{"formula": "rhombohedral RaPbSe2", "sg": "R-3m", "xc": "HISS", "lowest optical phonon at the zone centre (negative if imaginary) [cm⁻¹]": 29.89}
{"formula": "orthorhombic ScAsO4", "sg": "Cmmm", "xc": "GGA-PBEsol", "lowest optical phonon at the zone centre (negative if imaginary) [cm⁻¹]": 114.2}
{"formula": "Zr2NiPb", "sg": "P21/m", "case": "on the lattice of Zr2NiGe", "xc": "GGA-PBEsol", "lowest optical phonon at the zone centre (negative if imaginary) [cm⁻¹]": 61.25}
{"formula": "tetragonal Ta4CoSi", "sg": "I422", "case": "+1.6% uniaxial deformation along [110], cell otherwise fixed", "xc": "PET-OMat-S (machine-learned potential)", "lowest optical phonon at the zone centre (negative if imaginary) [cm⁻¹]": 68.12}
{"formula": "tetragonal K2SeI4", "sg": "I4/mmm", "xc": "SevenNet-0 (machine-learned potential)", "lowest optical phonon at the zone centre (negative if imaginary) [cm⁻¹]": 27.25}
{"formula": "monoclinic BaCdH2O2F2", "sg": "Pm", "xc": "r²SCAN", "lowest optical phonon at the zone centre (negative if imaginary) [cm⁻¹]": 52.61, "mean electronic relative permittivity": 2.625, "long-wavelength refractive index (mean over directions)": 1.620}
{"formula": "SnSe", "sg": "R-3m", "case": "on the lattice of GeSe", "xc": "r2SCAN+rVV10", "lowest optical phonon at the zone centre (negative if imaginary) [cm⁻¹]": 68.01}
{"formula": "monoclinic WNbRuCu", "sg": "P2/m", "xc": "HSE", "lowest optical phonon at the zone centre (negative if imaginary) [cm⁻¹]": 71.20}
{"formula": "trigonal Hf2NbC3", "sg": "P-3m1", "case": "uniaxially strained by +1.6% along [0001]", "xc": "MACE-MPA-0 (machine-learned potential)", "lowest optical phonon at the zone centre (negative if imaginary) [cm⁻¹]": 112.9}
{"formula": "tetragonal MoZn2Al", "sg": "P4/mmm", "case": "[100]–[001] shear strain: +1.5%", "xc": "HSE", "lowest optical phonon at the zone centre (negative if imaginary) [cm⁻¹]": 169.8}
{"formula": "trigonal W2MoSi2C5", "sg": "P3m1", "xc": "r²SCAN", "lowest optical phonon at the zone centre (negative if imaginary) [cm⁻¹]": 52.88}
{"formula": "Ag2BiAsO6", "sg": "C2", "case": "+1.2% uniaxial strain along [100]", "xc": "PET-OMat-S (machine-learned potential)", "lowest optical phonon at the zone centre (negative if imaginary) [cm⁻¹]": 55.11}